Computed values

## NbMoN2 in P-3m1, trigonal, +2% uniaxial strain along [0001]
r²SCAN results
electronic density of states near the Fermi level (within about 0.2 eV): 0.400 states/eV per atom